Computed values

## Ga₅AgS₈ (space group F4̄3m, no. 216)
PET-MAD-S 1.6 (machine-learned potential) results
Voigt–Reuss–Hill shear modulus: 14.47 GPa
Hill-averaged Young's modulus: 41.03 GPa
C11: 84.14 GPa
C12: 82.77 GPa
C44: 44.98 GPa
Voigt-Reuss-Hill Poisson ratio ν_VRH: 0.418

## AgCo₂BO₄ (space group I4̄2m, no. 121)
hybrid DFT (HSE06) results
remark: not the ground state
net magnetic moment μ: 0.75 μ_B/atom

## Ti2Ru (space group P4/mmm)
DFT (PBEsol) results
c-axis resistivity scaling figure of merit (ρ_0λ): 14.08 10⁻¹⁶ Ω m²

## PtNiSe₄ (space group P2/m, no. 10), at the lattice parameters of PtNiS₄
rVV10 results
DOS within ~0.2 eV of E_F: 0.491 states/eV per atom

## Ta₂Rh₂In (space group I4/mmm, no. 139)
DFT (r2SCAN) results
formation energy from the elements: -0.48 eV atom⁻¹

## Sc₂TiNbGe₂ (space group P4̄m2, no. 115)
hybrid DFT (HSE06) results
remark: without LO-TO splitting
highest optical phonon frequency at Γ: 314 cm⁻¹

## chalcopyrite lithium indium telluride (space group I4̄2d, no. 122), (110) in-plane biaxial strain of +1.6%
DFT (PBEsol) results
static ε_r: 10.1
experiment: unstrained LiInTe2 (tetragonal, I-42d): static permittivity 7.9

## LaAg₂GeSi (space group I4mm, no. 107), (001) in-plane biaxial strain of +2.4%, no out-of-plane cell relaxation
hybrid DFT (HSE06) results
remark: without LO-TO splitting
highest optical phonon frequency at Γ: 339 cm⁻¹

## Cd2ZnSeSTe (space group Imm2)
DFT (LDA) results
calculated band gap: 0.28 eV

## TiPtAg (space group I4mm)
DFT (LDA) results
calculated band gap: 0.00 eV

## B2NP (space group Pmn21)
DFT (PBEsol) results
bulk elastic modulus: 228 GPa

## RuB (ruthenium monoboride) (space group I4₁md, no. 109)
DFT (r2SCAN) results
crystallographic density D_x: 9.177 g/cm^3
mean nearest-neighbour (NN) spacing: 2.168 angstrom
cell parameter a: 2.835 angstrom
cell length c: 10.08 angstrom
min. NN distance for Ru: 2.168 angstrom

## LiY₂RuO₆ (space group P2₁/c, no. 14)
SOGGA results
remark: not the ground state; doubtful: it includes the strain energy of another functional's geometry
formation energy from the elements: -2.51 eV atom⁻¹

## Ca₂Sc₃GaTe₈ (space group Pm, no. 6)
DFT (r2SCAN) results
remark: without LO-TO splitting
highest optical phonon frequency at Γ: 265 cm⁻¹

## In₅AgS₈ (space group F4̄3m, no. 216)
DFT (r2SCAN) results
crystallographic density D_x: 4.836 g/cm^3
mean nearest-neighbour (NN) spacing: 2.529 angstrom
cell parameter a: 10.88 angstrom
mean bond length at the In site for 4-fold coordination: 2.590 angstrom
experiment: In5AgS8 (spinel, Fd-3m): density 4.85 g/cm³ (directly measured, not X-ray)

## SrCr₂C₂ (space group I4/mmm, no. 139), (001) in-plane biaxial strain of -1%
DFT (r2SCAN) results
net magnetic moment μ: 0.75 μ_B/atom